With DFT-LDA, we obtain for tetragonal (P42/nmc) HfO2 with Y on 12.5% of the cation sites and compensating vacancies on 3.12% of the O sites (clamped to the polar phase's (111) plane at -2% biaxial strain, in its own lowest orientation, one quasi-random Hf28Y4O62 cell) (remark: not checked against measurements; the tetragonal cell is distorted, and is tetragonal only on average) a tr(ε$_∞$)/3 of 5.06. With DFT-LDA, we obtain for P42/nmc-phase Hf$_{0.5}$Zr$_{0.5}$O$_2$ whose cation sites are 12.5% Pr and whose O sites are 3.12% vacant, the vacancies compensating the dopant (fully relaxed Hf$_{14}$Zr$_{14}$Pr$_4$O$_{62}$ supercell, one special quasi-random structure) (remark: not checked against measurements) a tr(ε$_∞$)/3 of 5.29. With r2SCAN meta-GGA, we obtain for (Sc, Mo) co-doped monoclinic Hf$_{0.5}$Zr$_{0.5}$O$_2$ (P21/c) with 12.5% Sc and 6.25% Mo on the cation sites (fully relaxed Hf$_{13}$Zr$_{13}$Sc$_4$Mo$_2$O$_{64}$ supercell, one special quasi-random structure) (remark: not checked against measurements) a tr(ε$_∞$)/3 of 4.93. With r²SCAN+rVV10, we obtain for Ca+Nb co-substituted HfO$_2$ with the tetragonal P42/nmc structure (cation-site fractions: 6.25% Ca, 12.5% Nb) (fully relaxed Hf$_{26}$Nb$_4$Ca$_2$O$_{64}$ supercell, one special quasi-random structure) (remark: not checked against measurements; the tetragonal cell is distorted, and is tetragonal only on average; the cell is held, and may deform if free) a tr(ε$_∞$)/3 of 4.81. With HSE06 hybrid DFT, we obtain for Mg+Nb co-substituted Hf$_{0.5}$Zr$_{0.5}$O$_2$ with the tetragonal P42/nmc structure (cation-site fractions: 6.25% Mg, 12.5% Nb) (fully relaxed Hf$_{13}$Zr$_{13}$Nb$_4$Mg$_2$O$_{64}$ supercell, one special quasi-random structure) (remark: not checked against measurements; the tetragonal cell is distorted, and is tetragonal only on average) a tr(ε$_∞$)/3 of 4.60.